formula & symmetry & case & functional & result \\
\hline
tetragonal iron nickel nitride Fe2Ni2N & P4/mmm & under biaxial strain of -2.4% in the (001) plane & GGA-PBEsol & density of states within about 0.2 eV of the Fermi level 0.900 states/eV per atom; spin polarisation near the Fermi level -63.95 %; largest spin moment on one atom 3.025 μB \\
L21 TiCo2Mn & - & +1.2% shear deformation between [110] and [001] & LDA & density of states within about 0.2 eV of the Fermi level 0.482 states/eV per atom; mean Fermi velocity 2.980 10⁵ m/s; spin polarisation near the Fermi level 64.21 %; largest spin moment on one atom 3.379 μB \\